Simulation summary

WSn₄C₅ (P3m1, No. 156)
functional: r²SCAN+SOC
density of states within about 0.2 eV of the Fermi energy: 0.212 states/eV per atom